Calculated properties

| Crystal | Space group | System | Method | Remark | Result |
|---|---|---|---|---|---|
| alpha-quartz SiO2 | - | interstitial Fe atom, total spin moment of 3 μB in the -1 charge state and 2 μB in the -2 charge state, with a metastable structure in the -1 charge state | r²SCAN | such barriers missed their lab check, and real ones can be far lower | classical electron-capture energy barrier from the crossing of the configuration-coordinate curves, initial charge -1 0.01 eV; Marcus barrier for electron capture in charge state -1 0.01 eV |
| Ta atom occupying an Ru site in amorphous Ru37Ta37N26 | - | site average | r²SCAN | a learned potential made the glass | Bader effective charge of Ta, positive for electron loss 1.10 e; volume of the Bader basin of Ta 14.1 Å^3; on-site magnetic moment of Ta 0.0 μ_B; distance from Ta to its nearest neighbor 2.29 Å |
| Pt_2 on H-terminated Si(100)-(2×1), one H per dimer atom | - | most stable structure found, including reactions with the surface | rev-vdW-DF2 | the same calculation in r2SCAN+rVV10 missed its lab check; it reacts with the surface, and a lower structure may well be missing | −E_form per atom of the adsorbed cluster, relative to isolated adatoms (positive = stable) 0.29 eV; E/atom above the bulk metal 0.63 eV |
| Ru | P6_3/mmc | alternating A- and B-type close-packed steps on the (0001) surface, unreconstructed monatomic steps, vicinal (01-16) surface, terrace width 7.0 Å, averaged over the two alternating steps | RPBE on rescaled PBEsol geometries | such dipoles came out smaller than the few measured ones | step-edge dipole p_step per unit cell along the step (positive if the work function drops) 0.188 D |
| gaseous HNCO | - | name: isocyanic acid | ωB97M-V//ωB97X-D3(BJ) | - | N 2p contribution to the hole orbital after ionisation without geometry relaxation 60 %; O 2p contribution to the hole orbital after ionisation without geometry relaxation 36 %; r.m.s. radius of the orbital that loses an electron on vertical ionisation 1.4 Å |
| model of the native oxide film on cobalt, wurtzite CoO(0001) with bridging OH at a surface density of 5.7 nm⁻² | - | reaction HfCl4 → HfCl3* + Cl* at a full inhibitor layer of butanethiol (bound by BuSH + OH* → C4H9S* + H2O; 5.7 per nm²), less one molecule per cell,, 1.40 nm² periodic slab model | HSE06-D3(BJ)//r²SCAN+rVV10 | not checked against measurements; from a constrained structure, not a true saddle; the top may be a constrained point on the way into the layer | transition-state energy relative to the separated reactants 0.42 eV; ETS(inhibited) − ETS(uninhibited), each at its best site 3.39 eV |
| 3C-SiC | - | interstitial Co atom, in the lowest-energy configuration along its migration path | GGA-PBEsol | not checked against measurements | relaxation volume ΔV_rel of the 0 charge state 8.1 Å^3 |
| a-HfO2 with a surface OH coverage of 6.7 per nm² | - | reaction SiMe3Cl → SiMe3* + Cl* (SiMe3Cl = chlorotrimethylsilane), surface cell area 1.19 nm², p = 10 Pa | transition-state theory on optB88-vdW//r²SCAN+rVV10 | r2SCAN+rVV10 missed its lab check on sticking probabilities; a lower path may exist; one patch of a glass that a learned potential made; with estimated vibrations | log10 of the first-order rate constant for reaction of the adsorbed species, in s⁻¹, at 250 °C 1.4 |
| unsupported (001) nanosheet comprising 8 cationic layers of orthorhombic Pca21-ZrO2 | - | spontaneous polarization along c, positive termination takes up 1 OH⁻ and negative termination 1 H⁺, both per 27 Å² | one-shot HSE06 on r²SCAN+rVV10 orbitals and geometries | not checked against measurements; rough, as the bare film leaves this phase | energy of reaction of the pristine film with H2O, per charge pair formed on its faces (negative if exothermic) -0.506 eV |
| gaseous AlMeEt⁺ | - | singlet, cation of: ethyl(methyl)aluminium | ωB97X-D3(BJ) | - | distance from the Al centre to the nearest ligand C atom 1.907 Å; longest Al–C distance from the central atom to a ligand 1.918 Å; ∠C–Al–C 178 deg |
| Al(acac)(CH3)2 adsorbed on Al-terminated θ-CuAl2(001) | - | acac: acetylacetonate | rev-vdW-DF2 | - | ΔZPE of adsorption -0.01 eV; Bader charge on the adsorbate (net) -1.69 e; adsorption-induced work function change at a coverage of one adsorbate per 1.83 nm² -0.15 eV; largest harmonic frequency of the adsorbed species 3059 cm^-1 |
| Mo 4-atom cluster supported on TiN(111) with a complete O layer occupying the next layer of N sites | - | lowest-energy non-flat-lying structure | r²SCAN+rVV10 | an idealized termination | shortest Mo-Mo bond length in the cluster 2.24 Å; shortest distance to a surface O atom 2.10 Å; qB(cluster) 2.17 e; cluster net spin magnetic moment from Hirshfeld analysis 1.0 μ_B; cluster–support adhesion energy, E_adh (gas-phase cluster fixed in the adsorbed geometry as reference, positive for binding) 6.01 eV |
| Sn on Ga's site in free-standing monolayer GaSe | - | - | r²SCAN+rVV10 | - | charge state with the lowest formation energy at midgap EF 1 e |
| pristine Pt(111) | - | inhibitor layer of acetylacetone (enol) (bound by Hacac → C5H7O2* + ½ H2), 1.67 nm² periodic slab model | r²SCAN+rVV10 | this method missed its lab check on layers' densities and losses; the first product reacted further | saturation coverage θ_sat (filled until no sites remain or further molecules gain over 0.9 eV less than the first) 2.4 molecules per nm² |
| one Zn atom on free-standing graphene with a six-atom hole (one ring) whose 6 rim atoms each carry one F | - | - | HSE06+rVV10 on r²SCAN+rVV10 geometries | not checked against measurements; a trap on the path costs more to leave | through-plane migration barrier across the sheet from the landing site 3.42 eV |
| pristine Mo(110) | - | reaction Ru(tmm)(CO)3 → Ru(tmm)(CO)2* + CO* (Ru(tmm)(CO)3 = tricarbonyl(trimethylenemethane)ruthenium) at a full inhibitor layer of acetic acid (bound by AcOH → C2H3O* + O* + ½ H2; 3.9 per nm²), surface cell area 1.54 nm², p = 10 Pa | transition-state theory on rev-vdW-DF2//r²SCAN+rVV10 | not checked against measurements; from a constrained structure, not a true saddle; with estimated vibrations | log10 of the first-order rate constant for reaction of the adsorbed species, in s⁻¹, at 250 °C 1.7 |
| NH2/NH-terminated β-Si3N4(0001) (6.0 and 6.0 nm⁻², respectively) | - | etch step (*N)2(*NH)SiF + ClF3(g) → (*N)2SiF2 + *NH(ClF2) (ClF3 breaking the Si-N back bond (to *NH)), in-plane supercell area: 1.50 nm2 | r²SCAN+rVV10 | not checked against measurements; other bonds change too | energy change of reaction from isolated reactants to product, best site found 1.34 eV |
| gas-phase reaction Hf(CH3CH2NCH3)4 + SiH3OH → Hf(CH3CH2NCH3)3(OSiH3) + CH3CH2NHCH3 | - | second reactant: a molecular model of a lone silanol, in its smallest model; surface modeled: silica | ωB97X-D3(BJ) | - | ΔS_rxn at 298 K and 1 bar 9.6 J/(mol K); ΣZPE(products) − ΣZPE(reactants) 6.0 kJ/mol |
| gaseous tBuSH | - | name: tert-butanethiol | PBE0-D3(BJ)//ωB97X-D3(BJ) | - | IP_vert 8.88 eV; adiabatic ionization potential 8.76 eV |
| adsorbed H2 on tetragonal MoSi2(112) (Si termination, Si precoverage 12.1 nm⁻²) | - | periodic surface cell of 1.24 square nanometres | r²SCAN+rVV10//rev-vdW-DF2 | the same calculation in rev-vdW-DF2 missed its lab check on clean surfaces | adsorption energy E_ads (negative = bound) -0.06 eV; ΔΔE_ads vs. clean surface (positive = weaker binding) 0.00 eV |
| MgAl2O4 spinel | - | Cu substitutional on Mg | DD-RSH-CAM | - | nearest-neighbour distance dNN of Cu (neighbour: O), charge -1 2.04 Å; magnitude of the Cu displacement from its lattice site for defect charge -1 0.01 Å |
| gas-phase dissociative electron attachment e⁻ + GaMe3 → GaMe2 + CH3⁻ | - | - | r²SCAN-D4//ωB97X-D3(BJ) | not checked against measurements | thermodynamic threshold (T = 0 K) 3.11 eV |
| gaseous SeHCl | - | name: chlorohydridoselenium | binary-encounter-Bethe (BEB) theory on Hartree-Fock orbitals with an ωB97M-V threshold | not checked against measurements | ionization rate constant Kiz for Maxwellian electrons at Te = 2 eV 2.7e-16 m³/s; ionization rate constant Kiz for Maxwellian electrons at Te = 3 eV 2e-15 m³/s; ionization rate constant Kiz for Maxwellian electrons at Te = 5 eV 1.2e-14 m³/s; ionization rate constant Kiz for Maxwellian electrons at Te = 10 eV 6e-14 m³/s |
| gas-phase negative ion formation via e⁻ + CuCl(NH2) → Cu(NH2)⁻ + Cl | - | - | r²SCAN-D4//ωB97X-D3(BJ) | not checked against measurements; the double hybrid and the other functionals disagree | thermodynamic threshold (T = 0 K) 3.15 eV |
| gas-phase dipolar dissociation CF3OCH3 + e⁻ → CF3⁻ + OCH3⁺ (rearranged) + e⁻ | - | parent molecule: methyl trifluoromethyl ether | B2GP-PLYP-D3(BJ)//ωB97X-D3(BJ) | not checked against measurements | thermodynamic threshold (T = 0 K) 9.88 eV |
| aqueous reaction H3PO4 + [Si(OH)3(OGa(OH)3)]⁻ → [P(O)(OH)2(OGa(OH)3)]⁻ + Si(OH)4 | - | non-ionized species at 1 mol·L⁻¹ in pure water, solvent not modeled explicitly | PBE0-D3(BJ)/SMD//B3LYP-D4 | checked against only a few measurements | free energy of reaction ΔGr (T = 25 °C) -37.9 kJ/mol |
| indium gallium oxide (amorphous, 1 In per 5 Ga) | - | Ga atom (bonded to 4 O at 1.81 to 1.87 Å), defect-free, melt-quenched sample 2 | LAK on r²SCAN geometries | such values missed their lab check; a learned potential made the glass | ⁷¹Ga quadrupole coupling C_Q (eQV_zz/h) 21.9 MHz |
| amorphous InGaZnO4 of low density (5.53 g/cm³) | - | O atom (bonded to 1 In, 1 Ga and 1 Zn; 2.69 Å from the defect) at an O vacancy (charge 0; the missing O was bonded to 2 In and 1 Ga; nearest metals Ga at 1.8 Å, In at 1.8 Å, In at 2.7 Å, Ga at 2.9 Å and Zn at 3.3 Å) | HSE06 on r²SCAN geometries | such values missed their lab check; a learned potential made the glass | ¹⁷O quadrupole coupling constant (C_Q) -2.77 MHz |
| B-substituted m-phase ZrO2 (P21/c) with a B cation fraction of 6.25% and a compensating O-vacancy fraction of 1.56% | - | stress-free, Zr30B2O63 SQS supercell, one configuration | r²SCAN | not checked against measurements | pseudocubic lattice parameter, shortest axis 5.156 Å; intermediate pseudocubic lattice parameter 5.186 Å; longest edge of the pseudocubic cell 5.353 Å |
| indium zinc oxide (amorphous, 2 In per 1 Zn) | - | O atom (neighbours Zn at 1.99 Å (which has 4 O), Zn at 2.00 Å (4 O), In at 2.06 Å (5 O), In at 2.12 Å (5 O); 2.47 Å from the defect) at an O vacancy holding two H (charge +1; as two H on metals; the missing O was bonded to 3 In and 1 Zn; nearest metals In at 2.2 Å, In at 2.2 Å, In at 2.5 Å, Zn at 2.6 Å and In at 3.3 Å) | r²SCAN | a learned potential made the glass; the structure isn't a minimum in HSE06; this form is never the stable one in HSE06 | local s spin magnetization inside the PAW sphere 0.003 electrons; p component of the local spin magnetization in the PAW sphere 0.098 electrons |
| indium zinc oxide (amorphous, 1 In per 1 Zn) | - | Zn atom (bonded to 4 O; to 5 O without the defect; 2.03 Å from the defect) at interstitial H (charge -1; as a hydroxyl; nearest metals Zn at 2.0 Å, In at 2.4 Å, In at 2.7 Å, In at 2.7 Å and In at 3.0 Å) | LAK on r²SCAN geometries | such values missed their lab check; a learned potential made the glass; metals trap two of the electrons, and in HSE06 such forms are almost never as stable as charge +1 | ⁶⁷Zn NMR quadrupolar coupling parameter C_Q 26.8 MHz |
| SiFN(CH3)2 surface species on a TaSi2(10-12) slab with silicon termination | - | - | rev-vdW-DF2 | - | nearest surface Si distance from adsorbate N 1.95 Å; shortest Si(adsorbate)–Si(surface) bond length 2.49 Å; nearest surface Ta distance from adsorbate Si 2.61 Å; d_max(C-N) within the adsorbate 1.49 Å; r(N–Si) within the adsorbate 1.91 Å; r(Si–F) within the adsorbate 1.64 Å |